Simulation summary

When MgZn₆O₇ (Imm2) is calculated with HSE06, the calculated Eg is 2.65 eV.

We ran SevenNet-0+D3(BJ) (machine-learned potential) on In₇PAs₆ (R3m) (+2% strain along [112̄0], no Poisson relaxation) and found that its E_strain is 2.640 meV atom⁻¹ and its uniaxial stress (tension positive) is 1.456 GPa.